Computed values

At the RPBE at r²SCAN's lattice level, interstitial H in zinc-blende CdTe (F-43m) (charge -1, C2v symmetry) shows a ⟨d(H–Cd)⟩ (defect H, 2 neighbors, 64-site cell, 1 k-point) of 1.965 Å.
At the ωB97X-D3(BJ) level, gaseous SnH(OH)3⁻ (doublet, anion of: hydridotrihydroxotin) shows a minimum hydroxo ligand spin population (Hirshfeld) of 0.02 and a maximum integrated Hirshfeld spin density on one hydroxyl ligand of 0.18.
At the DFT (r2SCAN) level, Ga-substituted polar orthorhombic Hf0.5Zr0.5O2 with Ga on 18.8% of cation sites and 4.69% of the O sites vacant to compensate it (zero stress, one Hf13Zr13Ga6O61 special quasirandom structure (SQS)) shows an εr^S (static, mean) of 23.6, a long-axis (a) static dielectric constant, strain-clamped of 21.3, a clamped static relative permittivity along b of 24.6 and an εcc(0) at fixed strain, c being the polar axis of 24.9.
According to r²SCAN with semicore states, an O atom (bonded to 2 In and 1 Ga at 1.82 to 2.11 Å) in amorphous In-Ga-Zn oxide (In:Ga:Zn = 2:1:2) (defect-free, quenched sample 2) (remark: such values missed their lab check; a learned potential made the glass) has a ¹⁷O NMR quadrupolar coupling parameter C_Q of 5.02 MHz.
At the HISS level, missing O atom near the interface of amorphous Al2O3 with amorphous In3GaZn2O8 (at a depth of 2.3 Å in amorphous In3GaZn2O8 from interface 1, with 2 Ga and 1 Zn nearest neighbors) (remark: one site in one model; includes a wider rearrangement of the stack; not converged with the cell's size; a lower structure may be missing; the same calculation in HSE06 missed its lab check) shows an effective Hubbard correlation energy U of the defect at charge +1 of -1.35 eV.
At the a collision-limit estimate on PBE0-D3(BJ) with Lindemann falloff level, the gas-phase reaction Pt(CH3)3Cp → Pt(CH3)3 + Cp (remark: not checked against measurements) shows a log k upper limit (base 10, k in s⁻¹) at 300 °C and 100 Pa N2 of -6.4.
At the r²SCAN on r²SCAN+rVV10 geometries level, an O atom (in C5H13O2Si; bonded to C and Si; one of 2 alike) of the adsorbed product of the step Si-H* + Si(nPr)(OMe)3 → Si-Si(nPr)(OMe)2* + MeOH on Si(100)-(2×1) with two H atoms per dimer, one at each end (adsorption density 0.85 nm⁻²) (remark: the product may have lower forms) shows a ground-state partial charge on O from Bader analysis of -1.39 e, a Q_Bader of O (final state, incl. core-hole charge) of -0.80 e and a Bader electrons gained by the adsorbate upon core-hole creation (overestimates the charge transfer) of 0.56.
At the rev-vdW-DF2 level, the reaction TaH2Cp2* → TaHCp2* + H* on Si-terminated TaSi2(10-12) (remark: the barrier may be too low, as DFT didn't follow the whole path; the barrier may be far too high, as the path may not begin at the reactant's lowest pose) shows a transition-state Ta–H bond length for the bond being broken of 2.74 Å, a modulus of the imaginary harmonic frequency of the transition structure on a rigid slab of 526 cm-1, a transition-state net Bader charge of the adsorbate of 0.10 e and a zero-point vibrational energy correction to the forward reaction barrier of -0.06 eV.
According to LAK + Boltzmann transport, a (110)-oriented CsCl-type RuAl surface with extra RuAl lattice sites filled at random to a coverage of 0.75 monolayer (2-sample average, 101 Å² lateral cell) (remark: the same calculation in r2SCAN missed its lab check on pure metals) has a diffuse scattering fraction 1 - p (0 for specular scattering) of 0.819, a direction-averaged (ρ − ρ_bulk)·d per surface of a thick film of 8.97 μΩ cm nm, a one surface's contribution to (ρ − ρ0)d in a thick film with current along [001] of 5.07 μΩ cm nm and a one surface's contribution to (ρ − ρ0)d in a thick film with current along [1-10] of 12.88 μΩ cm nm.
According to harmonic transition-state theory on RPBE//rev-vdW-DF2, Mo(OH)* + H* → Mo* + H2O* on Mo(321) (remark: the saddle is only one stage's, and another may be higher; DFT didn't follow the whole path) has a log10 of the forward reaction rate per site in s⁻¹ at unit coverages and 200 °C of -5.5, a log10 of the forward reaction rate per site in s⁻¹ at unit coverages and 300 °C of -2.0, a log10 of the forward reaction rate per site in s⁻¹ at unit coverages and 400 °C of 0.4 and a log10 of the reverse rate coefficient in s⁻¹ per surface site at 300 °C, for unit coverages of the reacting species of 9.7.
According to LAK on r²SCAN geometries, an O atom (of a hydroxyl; neighbours Ga at 1.98 Å (which has 4 O), In at 2.32 Å (5 O); H at 0.962 Å; 0.96 Å from the defect) at interstitial H (charge -1; as a hydroxyl; nearest metals Ga at 2.6 Å, In at 2.9 Å, In at 3.0 Å, Ga at 3.8 Å and Zn at 3.8 Å) in underdense amorphous InGaZnO4 of density 4.75 g/cm³ (remark: such values missed their lab check; a learned potential made the glass; metals trap two of the electrons, and in HSE06 such forms are almost never as stable as charge +1) has a ¹⁷O NMR quadrupolar coupling parameter C_Q of -7.91 MHz and an EFG tensor asymmetry of 0.46.
According to DLPNO-CCSD(T)/CBS//B3LYP-D4 plus ωB97M-V/SMD solvation, the aqueous [PH(O)2F]⁻ → [PH(O)2(OH)]⁻ conversion by H2O with release of HF (purely implicit solvation in pure water, undissociated molecules at 1 M) (remark: checked against only a few measurements; the continuum hydrates HF too weakly) has a Gibbs free energy change for the reaction at 25 °C of 28.1 kJ mol⁻¹.
According to scalar-relativistic r²SCAN, the selenium–xenon neutral-atom pair in isolation (lowest unrestricted SCF solution located) has a ⟨S^2⟩ at 0.3 Å separation of 6.02, a ⟨S^2⟩ at 0.35 Å separation of 0.00, a ⟨S^2⟩ at 0.4 Å separation of 2.01, a ⟨S^2⟩ at 0.45 Å separation of 1.00, a ⟨S^2⟩ at 0.5 Å separation of 6.01 and a ⟨S^2⟩ at 0.6 Å separation of 6.01.
According to HSE06 on r²SCAN geometries, a Zn atom (neighbours O at 1.84, 1.89 and 2.13 Å; nearest metal Ga at 2.72 Å; 2.14 Å from the defect) at an O vacancy holding one H (charge 0; as H on metal; the missing O was bonded to 2 Ga and 2 Zn; nearest metals Ga at 1.6 Å, Ga at 1.7 Å, Zn at 2.1 Å, Zn at 2.4 Å and Zn at 2.9 Å) in Ga-Zn-O in the amorphous phase (Ga:Zn at. ratio 1:1) (remark: not checked against measurements; a learned potential made the glass; the isotropic part lacks core polarization; this form is never the stable one in HSE06) has a ⁶⁷Zn Fermi contact coupling constant of 107 MHz, a ⁶⁷Zn hyperfine principal value (smallest in magnitude) of 97.0 MHz, a zinc-67 principal hyperfine parameter A of intermediate magnitude of 100 MHz and a zinc-67 principal hyperfine parameter A of largest magnitude of 123 MHz.
At the DFT (PBEsol) level, the band of the Si-O stretch of OH bonded to Si (mixed with the motion of the slab's own bonds; bend of OH bonded to Si; the higher in wavenumber of 2 such; 2 modes per cell) at the reacting site before the step O-H* + O-SiMe2(NMe2)* → (O)2SiMe2* + HNMe2 (earlier: SiMe2(NMe2)2 binds at O-H and loses NMe2 as HNMe2) on OH-terminated amorphous SiO2 (4.1 OH nm⁻²) (cell area 1.5 nm²) (remark: not checked against measurements; one small patch, and a learned potential made the glass; rough, from few k-points) shows a sum of the two in-plane components of the infrared intensity per cell of 330 km/mol.
At the RPBE//rev-vdW-DF2 level, decomposition of surface-bound Ru(cyclo-CCH2CH2CHCHCH2CH2CH)(CO)3 to adsorbed Ru(CO)3 and adsorbed cyclo-CCH2CH2CHCHCH2CH2CH on ruthenium (0001) (remark: this method puts whole depositions too far uphill; a ligand is bound by another atom than usual) shows a ΔE_rxn (species adsorbed separately) of -0.45 eV.
According to PBE0-D3(BJ)//ωB97X-D3(BJ), the appearance of Cl⁺ from gaseous Cl2O under electron impact (co-products: ClO + 2 e⁻) (remark: not checked against measurements) has a 0 K thermochemical threshold energy of 14.32 eV.
According to ωB97M-V/SMD//B3LYP-D4 with no outer waters, [InF2(OH)(H2O)3] (solvent: water) (octahedral, S = 0) has an IAO partial charge of In of 1.65 e, a mean IAO charge of the coordinated fluorine atoms of -0.73 e, an IAO charge on the hydroxide ligand of -0.64 e, an IAO charge per coordinated H2O (avg.) of 0.15 e and a partial charge on the most positive H atom from intrinsic atomic orbital analysis of 0.436 e.
According to scalar-relativistic LDA, the magnesium–scandium neutral-atom pair in isolation (lowest-energy electronic solution found, vs. two non-interacting atoms) (remark: not checked against measurements) has an interaction potential at an internuclear distance of 1 Å of 68.87 eV, an interaction potential at an internuclear distance of 1.1 Å of 46.42 eV, an interaction potential at an internuclear distance of 1.2 Å of 30.93 eV, an interaction potential at an internuclear distance of 1.3 Å of 20.91 eV, an interaction potential at an internuclear distance of 1.4 Å of 14.46 eV and an interaction potential at an internuclear distance of 1.5 Å of 10.16 eV.
At the hybrid DFT (HSE06) level, Hf2Au (I4/mmm) (structure optimized with r2SCAN) shows an a-axis ρ₀λ figure of merit in the constant-mean-free-path approximation of 19.0 ×10⁻¹⁶ Ω m², a ρ₀λ product along c (constant mean free path approximation) of 35.4 ×10⁻¹⁶ Ω m² and a ρ0λ from the directionally averaged conductivity in the constant-mean-free-path approximation of 22.5 ×10⁻¹⁶ Ω m².
At the HSE06-D3(BJ)//r²SCAN+rVV10 level, a neutral Sb atom on Si's site in strained H:Si(001)-2×1 (ε∥ = −1.5%) (2.29 nm² supercell) (remark: r2SCAN+rVV10 missed its lab check; a state is metallic, and so sensitive to the k-mesh; its electronic state is in doubt) shows a segregation energy from the ninth atomic layer to the sixth atomic layer (negative if favourable) of 0.02 eV and a segregation energy from the ninth atomic layer to the top atomic layer, with that site's H gone to the gas as ½ H2 (negative if favourable) of -1.26 eV.
At the rev-vdW-DF2//r²SCAN+rVV10 level, the etch reaction YF3(s) + CH3OH(g) → YF2(OCH3)(g) + HF(g) of crystalline YF3 (Pnma) (remark: only r2SCAN+rVV10 has a lab check's verdict) shows a total reaction energy per atom removed of 4.66 eV.
At the rev-vdW-DF2//r²SCAN+rVV10 level, the reaction OH* + MeSH → SMe* + H2O (MeSH = methanethiol) on a-HfO2 with a surface OH coverage of 6.7 per nm² (1.19 nm² supercell) (remark: not checked against measurements; one patch of a glass that a learned potential made; the product isn't quite the equation's) shows a reaction energy with the products still adsorbed, referenced to the separated reactants of -0.34 eV and an overall reaction energy, separated reactants to separated products of 0.13 eV.
According to RPBE on rescaled rev-vdW-DF2 geometries, inward hopping of H at the Rh (111) facet (14.2 H/nm² adlayer (8/cell), weakest-bound atom, subsurface ≤ 2.15 Å deep → 2.15–4.3 Å deep, most stable site of each range, rest on the surface) (remark: not checked against measurements) has an overall electronic energy barrier (w/o ZPVE) of 0.47 eV.